DFT results

formula	space group	case	theory	remark	substitution energy [eV]
Cs2AgAuTe2 (cesium silver gold telluride)	P-6m2, no. 187	substitutional Ba impurity at the Cs site, 1 in every 8 substituted	N12	-	-0.1
intermetallic In5Sn3	P4/mmm, no. 123	substitutional Si impurity at the In site (site 1 of 3), 1 in every 20 substituted	r2SCAN+SOC	doubtful: it includes the strain energy of another functional's geometry	1.2
PdSe2 (palladium selenide)	Pa-3, no. 205	substitutional Ca impurity at the Pd site, 1 in every 8 substituted	r2SCAN	doubtful	-2.6
intermetallic Ti2Ni	Fd-3m, no. 227	substitutional In impurity at the Ti site (6-fold site), 1 in every 16 substituted	r2SCAN+rVV10	-	0.4
CuAu-ordered CuInS2	P-4m2	Pb substituting for In, 1 in 8	HSE06	doubtful: it includes the strain energy of another functional's geometry	1.9
intermetallic WMn4Ru	F-43m, no. 216	substitutional Mo impurity at the W site, 1 in every 4 substituted	r2SCAN	-	0.0
NbS3-I	P-1, no. 2	substitutional Pb impurity at the Nb site (site 1 of 2), 1 in every 8 substituted	r2SCAN+D3(BJ)	-	3.6
La2Ni4AuSb3	P-4m2	Ag substituting for Au, 1 in 4	SOGGA	-	0.4
VMoO5	P4/n	Ge substituting for O (2-fold site), 1 in 20	PBEsol	-	5.0
V2CrGaO6 (vanadium chromium gallium oxide)	R3, no. 146	substitutional Pb impurity at the vanadium site (site 1 of 2), 1 in every 8 substituted	BLYP	doubtful: it includes the strain energy of another functional's geometry	5.0
TaNbAsP	P1, no. 1	substitutional Sn impurity at the P site (next to 2 Nb and 4 Ta), 1 in every 12 substituted	r2SCAN+D3(BJ)	doubtful: it includes the strain energy of another functional's geometry	3.5
intermetallic CaNi5Al7	C2, no. 5	substitutional Si impurity at the Al site (next to 6 Al and 4 Ni), 1 in every 14 substituted	PBEsol	-	-0.3
AcZn2PN4	I-42m, no. 121	substitutional As impurity at the N site, 1 in every 16 substituted	r2SCAN	doubtful	2.3
Mn3Al10	P63/mmc	Re substituting for Mn, 1 in 6	r2SCAN	-	-0.2
intermetallic Mg2NbRh4In	P4/mmm, no. 123	substitutional Ga impurity at the In site, 1 in every 4 substituted	PBEsol	-	-0.4
tetradymite (Bi2Te2S)	-	substitutional Sb impurity at the Bi site, 1 in every 14 substituted	LDA	doubtful: it includes the strain energy of another functional's geometry	0.3
WTi2C2Si	P63/mmc	Bi substituting for Si, 1 in 8	PBEsol	-	1.6
wolframite-type ScTaO4	-	substitutional Cr impurity at the Sc site, 1 in every 4 substituted	r2SCAN	-	4.1
AuGaTe2 (gold gallium telluride)	P1, no. 1	substitutional Bi impurity at the Te site (site 1 of 4), 1 in every 12 substituted	r2SCAN+D3(BJ)	-	0.7
NiAs-type ScTe	-	substitutional Ag impurity at the Sc site, 1 in every 18 substituted	r2SCAN	doubtful: it includes the strain energy of another functional's geometry	1.4
intermetallic Sr2AgGa3	Fmmm, no. 69	substitutional Zn impurity at the Ga site (site 1 of 2), 1 in every 18 substituted	vdW-DF-C09	doubtful: it includes the strain energy of another functional's geometry	0.6
Y2BiO2 (yttrium bismuth oxide)	I4/mmm, no. 139	substitutional Sn impurity at the Bi site, 1 in every 5 substituted	r2SCAN+SOC	doubtful: it includes the strain energy of another functional's geometry	0.6
NbRu2Al	Fm-3m	Ga substituting for Ru, 1 in 16	PET-OMat-S (machine-learned potential)	-	1.8
La2AsSe	I4_1/amd, no. 141	substitutional Sb impurity at the As site, 1 in every 8 substituted	PET-MAD-S 1.6 (machine-learned potential)	-	0.9
intermetallic Ba3Ag2	R-3, no. 148	substitutional La impurity at the Ba site (14-fold site), 1 in every 18 substituted	r2SCAN	-	0.3
Sc2ZnAl3	P63/mmc	Sn substituting for Zn, 1 in 6	HSE06	-	0.2
intermetallic Fe4GaAl3	Pmmm, no. 47	substitutional Ni impurity at the Fe site (next to 6 Al and 2 Ga), 1 in every 16 substituted	LDA	doubtful: it includes the strain energy of another functional's geometry	-0.7
Ca2Pt4GaSi3 (calcium platinum gallium silicide)	C222, no. 21	substitutional As impurity at the Si site (5-fold site), 1 in every 9 substituted	r2SCAN	-	0.4
intermetallic Y2PdGa	P2_1/m, no. 11	substitutional Cu impurity at the Pd site, 1 in every 8 substituted	r2SCAN+SOC	doubtful: it includes the strain energy of another functional's geometry	1.3
SrRuTeO6	P312, no. 149	substitutional F impurity at the O site, 1 in every 18 substituted	N12	doubtful: it includes the strain energy of another functional's geometry	-1.0
SrGa2O4 (strontium gallium oxide)	Ama2, no. 40	substitutional F impurity at the O site (site 1 of 3), 1 in every 24 substituted	r2SCAN+D3(BJ)-ATM	-	1.3
normal spinel MgAl2O4	-	substitutional Sr impurity at the Mg site, 1 in every 8 substituted	r2SCAN+rVV10	-	2.1